First-principles data

MnPt2Al4 (space group R-3m) by GGA-PBEsol -> net magnetization 0.27 μB/atom
lithium niobite (LiNbO2), substitutional Pd impurity at the Nb site (PdNb), substituted fraction x = 1/8 by r²SCAN -> theoretical largest eigenvalue gap in the neighborhood of the Fermi level 0.360 eV, theoretical E_gap (HOMO-LUMO) 0.000 eV
A15 Mo3Pt (space group Pm-3n), Bi substituting for Pt, 1 in 8 by GGA-PBEsol -> density of states N(E) averaged over approximately EF ± 0.4 eV 0.925 states/eV per atom
LuVO3 (space group Pnma), (001) surface, 10.3 Å film by r²SCAN -> density of states N(E) averaged over approximately EF ± 0.2 eV 0.256 states/eV per atom, spin polarization near the Fermi level 100 %, largest local magnetic moment (spin contribution) 1.613 μB